DFT results

Formula; Space group; Method; V/N [Å³ per atom]
Hf₂Fe₅SiB₂; P4/mbm, tetragonal; r²SCAN; 11.3